Computed values

Formula  Symmetry  Case  Functional  Voronoi spin population of the atom [electrons]
monoclinic HfO2  P21/c  Ca on Hf's site next to N on O's site, charge +2, spin 1/2, on the O site with 3 Hf at a mean 2.08 Å, about C1 symmetry, nucleus: Hf with 7 O at 2.05 to 2.22 Å and 1 N at 2.60 Å, 2.6 Å from the atom with the most spin  r²SCAN on HSE06 geometries  0.013